Task: estimate the r2SCAN meta-GGA result for Ca2Pd4Sn3Ge in P-4m2.
Answer: plasma frequency 5.20 eV, Fermi velocity vF (rms) 7.13 ×10⁵ m/s, ρ0λ product 13.3 ×10⁻¹⁶ Ω m², minimum unscreened plasma frequency 3.49 eV, ωp,max 5.87 eV and ρλ product along the best axis 10.2 ×10⁻¹⁶ Ω m²

Q: What does r2SCAN meta-GGA give for CuZn2 in Pnma?
A: The plasma frequency is 9.04 eV, the Fermi velocity vF (rms) is 13.0 ×10⁵ m/s, the ρ0λ product is 7.98 ×10⁻¹⁶ Ω m², the minimum unscreened plasma frequency is 8.97 eV, the ωp,max is 9.16 eV and the ρλ product along the best axis is 7.96 ×10⁻¹⁶ Ω m².

Task: estimate the r2SCAN meta-GGA result for Hf2MoRu5B2 in P4/mbm.
Answer: plasma frequency 2.32 eV, Fermi velocity vF (rms) 3.65 ×10⁵ m/s, ρ0λ product 37.7 ×10⁻¹⁶ Ω m², minimum unscreened plasma frequency 2.08 eV, ωp,max 2.74 eV and ρλ product along the best axis 26.4 ×10⁻¹⁶ Ω m²

Q: What does r2SCAN meta-GGA give for BaCaGa4 in Imm2?
A: The plasma frequency is 2.49 eV, the Fermi velocity vF (rms) is 5.63 ×10⁵ m/s, the ρ0λ product is 47.8 ×10⁻¹⁶ Ω m², the minimum unscreened plasma frequency is 2.21 eV, the ωp,max is 2.96 eV and the ρλ product along the best axis is 35.9 ×10⁻¹⁶ Ω m².

Task: estimate the r2SCAN meta-GGA result for La4IrGa3 in Pmm2.
Answer: plasma frequency 2.45 eV, Fermi velocity vF (rms) 2.56 ×10⁵ m/s, ρ0λ product 23.8 ×10⁻¹⁶ Ω m², minimum unscreened plasma frequency 1.89 eV, ωp,max 2.71 eV and ρλ product along the best axis 20.1 ×10⁻¹⁶ Ω m²

Task: estimate the r2SCAN meta-GGA result for La2MgIr2 in C2/c.
Answer: plasma frequency 2.20 eV, Fermi velocity vF (rms) 3.38 ×10⁵ m/s, ρ0λ product 36.4 ×10⁻¹⁶ Ω m², minimum unscreened plasma frequency 1.82 eV, ωp,max 2.60 eV and ρλ product along the best axis 27.0 ×10⁻¹⁶ Ω m²

Q: What does r2SCAN meta-GGA give for La2Ag2Zn15 in R-3m?
A: The plasma frequency is 3.79 eV, the Fermi velocity vF (rms) is 4.95 ×10⁵ m/s, the ρ0λ product is 18.5 ×10⁻¹⁶ Ω m², the minimum unscreened plasma frequency is 3.53 eV, the ωp,max is 4.27 eV and the ρλ product along the best axis is 15.0 ×10⁻¹⁶ Ω m².

Q: What does r2SCAN meta-GGA give for La3Pd3Au in C2/m?
A: The plasma frequency is 3.24 eV, the Fermi velocity vF (rms) is 3.73 ×10⁵ m/s, the ρ0λ product is 18.6 ×10⁻¹⁶ Ω m², the minimum unscreened plasma frequency is 3.08 eV, the ωp,max is 3.45 eV and the ρλ product along the best axis is 17.8 ×10⁻¹⁶ Ω m².

Q: What does r2SCAN meta-GGA give for Mg2AgIn8 in P4/mmm?
A: The plasma frequency is 7.54 eV, the Fermi velocity vF (rms) is 11.5 ×10⁵ m/s, the ρ0λ product is 10.4 ×10⁻¹⁶ Ω m², the minimum unscreened plasma frequency is 7.19 eV, the ωp,max is 7.71 eV and the ρλ product along the best axis is 10.1 ×10⁻¹⁶ Ω m².

Q: What does r2SCAN meta-GGA give for FeCoRh2 in P4/mmm?
A: The plasma frequency is 5.81 eV, the Fermi velocity vF (rms) is 5.51 ×10⁵ m/s, the ρ0λ product is 9.98 ×10⁻¹⁶ Ω m², the minimum unscreened plasma frequency is 5.76 eV, the ωp,max is 5.92 eV and the ρλ product along the best axis is 9.01 ×10⁻¹⁶ Ω m².

Q: What does r2SCAN meta-GGA give for GaAlSn in F-43m?
A: The plasma frequency is 2.33 eV, the Fermi velocity vF (rms) is 5.89 ×10⁵ m/s and the ρ0λ product is 64.8 ×10⁻¹⁶ Ω m².

Q: What does r2SCAN meta-GGA give for YSc4In15 in P4/mmm?
A: The plasma frequency is 5.64 eV, the Fermi velocity vF (rms) is 7.47 ×10⁵ m/s, the ρ0λ product is 12.7 ×10⁻¹⁶ Ω m², the minimum unscreened plasma frequency is 5.61 eV, the ωp,max is 5.71 eV and the ρλ product along the best axis is 12.6 ×10⁻¹⁶ Ω m².

Q: What does r2SCAN meta-GGA give for BaCr5S8 in C2/m?
A: The plasma frequency is 0.66 eV, the Fermi velocity vF (rms) is 0.69 ×10⁵ m/s, the ρ0λ product is 89.2 ×10⁻¹⁶ Ω m², the minimum unscreened plasma frequency is 0.34 eV, the ωp,max is 0.98 eV and the ρλ product along the best axis is 44.0 ×10⁻¹⁶ Ω m².

Q: What does r2SCAN meta-GGA give for NiAl6 in Cmcm?
A: The plasma frequency is 6.18 eV, the Fermi velocity vF (rms) is 7.47 ×10⁵ m/s, the ρ0λ product is 10.4 ×10⁻¹⁶ Ω m², the minimum unscreened plasma frequency is 5.20 eV, the ωp,max is 6.63 eV and the ρλ product along the best axis is 9.27 ×10⁻¹⁶ Ω m².

Q: What does r2SCAN meta-GGA give for Sc5Ni2PtIn2 in P4/mbm?
A: The plasma frequency is 2.90 eV, the Fermi velocity vF (rms) is 3.09 ×10⁵ m/s, the ρ0λ product is 20.1 ×10⁻¹⁶ Ω m², the minimum unscreened plasma frequency is 2.64 eV, the ωp,max is 3.36 eV and the ρλ product along the best axis is 17.4 ×10⁻¹⁶ Ω m².

Task: estimate the r2SCAN meta-GGA result for YRh2Pt in R-3m.
Answer: plasma frequency 3.36 eV, Fermi velocity vF (rms) 4.16 ×10⁵ m/s, ρ0λ product 18.8 ×10⁻¹⁶ Ω m², minimum unscreened plasma frequency 3.22 eV, ωp,max 3.42 eV and ρλ product along the best axis 18.5 ×10⁻¹⁶ Ω m²

Q: What does r2SCAN meta-GGA give for Pd15Sn4Te in P4/mmm?
A: The plasma frequency is 2.61 eV, the Fermi velocity vF (rms) is 4.26 ×10⁵ m/s, the ρ0λ product is 32.4 ×10⁻¹⁶ Ω m², the minimum unscreened plasma frequency is 1.94 eV, the ωp,max is 2.89 eV and the ρλ product along the best axis is 26.8 ×10⁻¹⁶ Ω m².

Q: What does r2SCAN meta-GGA give for Au6In2Si in R-3m?
A: The plasma frequency is 5.60 eV, the Fermi velocity vF (rms) is 8.64 ×10⁵ m/s, the ρ0λ product is 14.5 ×10⁻¹⁶ Ω m², the minimum unscreened plasma frequency is 5.40 eV, the ωp,max is 5.70 eV and the ρλ product along the best axis is 14.2 ×10⁻¹⁶ Ω m².

Task: estimate the r2SCAN meta-GGA result for CdCrSnS4 in Imma.
Answer: plasma frequency 2.19 eV, Fermi velocity vF (rms) 4.00 ×10⁵ m/s, ρ0λ product 44.4 ×10⁻¹⁶ Ω m², minimum unscreened plasma frequency 2.01 eV, ωp,max 2.42 eV and ρλ product along the best axis 40.3 ×10⁻¹⁶ Ω m²

Task: estimate the r2SCAN meta-GGA result for Mg2Rh4Ga3 in C2/m.
Answer: plasma frequency 4.61 eV, Fermi velocity vF (rms) 6.47 ×10⁵ m/s, ρ0λ product 15.8 ×10⁻¹⁶ Ω m², minimum unscreened plasma frequency 2.53 eV, ωp,max 5.63 eV and ρλ product along the best axis 11.2 ×10⁻¹⁶ Ω m²

Q: What does r2SCAN meta-GGA give for Ag5Pb2O6 in P-31m?
A: The plasma frequency is 2.43 eV, the Fermi velocity vF (rms) is 6.02 ×10⁵ m/s, the ρ0λ product is 49.8 ×10⁻¹⁶ Ω m², the minimum unscreened plasma frequency is 1.96 eV, the ωp,max is 2.64 eV and the ρλ product along the best axis is 42.1 ×10⁻¹⁶ Ω m².

Task: estimate the r2SCAN meta-GGA result for Ti3Fe3Ge2Si in P-62m.
Answer: plasma frequency 2.15 eV, Fermi velocity vF (rms) 2.19 ×10⁵ m/s, ρ0λ product 25.2 ×10⁻¹⁶ Ω m², minimum unscreened plasma frequency 1.66 eV, ωp,max 2.89 eV and ρλ product along the best axis 14.9 ×10⁻¹⁶ Ω m²

Task: estimate the r2SCAN meta-GGA result for MgZr6Bi2 in P-62m.
Answer: plasma frequency 2.41 eV, Fermi velocity vF (rms) 2.91 ×10⁵ m/s, ρ0λ product 25.7 ×10⁻¹⁶ Ω m², minimum unscreened plasma frequency 1.81 eV, ωp,max 3.29 eV and ρλ product along the best axis 14.0 ×10⁻¹⁶ Ω m²

Task: estimate the r2SCAN meta-GGA result for Fe2PtCu in Pmmn.
Answer: plasma frequency 5.29 eV, Fermi velocity vF (rms) 5.31 ×10⁵ m/s, ρ0λ product 11.9 ×10⁻¹⁶ Ω m², minimum unscreened plasma frequency 5.08 eV, ωp,max 5.57 eV and ρλ product along the best axis 11.5 ×10⁻¹⁶ Ω m²

Q: What does r2SCAN meta-GGA give for CePt2Ge2 in P4/nmm?
A: The plasma frequency is 3.61 eV, the Fermi velocity vF (rms) is 3.98 ×10⁵ m/s, the ρ0λ product is 16.8 ×10⁻¹⁶ Ω m², the minimum unscreened plasma frequency is 2.33 eV, the ωp,max is 4.10 eV and the ρλ product along the best axis is 13.4 ×10⁻¹⁶ Ω m².

Task: estimate the r2SCAN meta-GGA result for ZrPtGa5 in P4/mmm.
Answer: plasma frequency 5.63 eV, Fermi velocity vF (rms) 7.45 ×10⁵ m/s, ρ0λ product 12.3 ×10⁻¹⁶ Ω m², minimum unscreened plasma frequency 4.12 eV, ωp,max 6.25 eV and ρλ product along the best axis 10.1 ×10⁻¹⁶ Ω m²

Task: estimate the r2SCAN+U result for CoCrRuO6 in P4_2nm.
Answer: plasma frequency 0.55 eV, Fermi velocity vF (rms) 1.04 ×10⁵ m/s, ρ0λ product 195 ×10⁻¹⁶ Ω m², minimum unscreened plasma frequency 0.37 eV, ωp,max 0.62 eV and ρλ product along the best axis 165 ×10⁻¹⁶ Ω m²

Task: estimate the r2SCAN meta-GGA result for BaMg5Ge2 in Immm.
Answer: plasma frequency 1.85 eV, Fermi velocity vF (rms) 3.60 ×10⁵ m/s, ρ0λ product 56.7 ×10⁻¹⁶ Ω m², minimum unscreened plasma frequency 1.53 eV, ωp,max 2.03 eV and ρλ product along the best axis 45.9 ×10⁻¹⁶ Ω m²

Q: What does r2SCAN meta-GGA give for Ca3Pd in Cmcm?
A: The plasma frequency is 2.80 eV, the Fermi velocity vF (rms) is 4.14 ×10⁵ m/s, the ρ0λ product is 27.7 ×10⁻¹⁶ Ω m², the minimum unscreened plasma frequency is 2.25 eV, the ωp,max is 3.29 eV and the ρλ product along the best axis is 21.2 ×10⁻¹⁶ Ω m².

Q: What does r2SCAN meta-GGA give for Ca2Ag4In3 in P-3m1?
A: The plasma frequency is 5.04 eV, the Fermi velocity vF (rms) is 7.66 ×10⁵ m/s, the ρ0λ product is 15.7 ×10⁻¹⁶ Ω m², the minimum unscreened plasma frequency is 3.85 eV, the ωp,max is 5.53 eV and the ρλ product along the best axis is 13.2 ×10⁻¹⁶ Ω m².

Q: What does r2SCAN meta-GGA give for Ta3Nb4W4 in C2/m?
A: The plasma frequency is 6.02 eV, the Fermi velocity vF (rms) is 5.11 ×10⁵ m/s, the ρ0λ product is 7.89 ×10⁻¹⁶ Ω m², the minimum unscreened plasma frequency is 5.81 eV, the ωp,max is 6.25 eV and the ρλ product along the best axis is 7.25 ×10⁻¹⁶ Ω m².

Q: What does r2SCAN meta-GGA give for MgTiPt2 in P4/mmm?
A: The plasma frequency is 4.42 eV, the Fermi velocity vF (rms) is 5.66 ×10⁵ m/s, the ρ0λ product is 15.4 ×10⁻¹⁶ Ω m², the minimum unscreened plasma frequency is 4.21 eV, the ωp,max is 4.80 eV and the ρλ product along the best axis is 14.7 ×10⁻¹⁶ Ω m².